DFT results

| formula | system | theory | remark | principal ⁶⁷Zn hyperfine value (smallest in size) [MHz] | principal ⁶⁷Zn hyperfine value (middle in size) [MHz] | principal ⁶⁷Zn hyperfine value (largest in size) [MHz] |
|---|---|---|---|---|---|---|
| zincite (zinc monoxide) | Cu on the Zn site adjacent to H in an interstitial position (Cu(Zn)–H(i)), charge +1, spin 1/2, about Cs symmetry, nucleus: Zn with 4 O at 1.96 to 2.02 Å, 3.04 Å from the atom with the most spin, mean of 2 alike | DFT-HSE06 | the isotropic part lacks core polarization | -1.94 | -2.10 | -2.67 |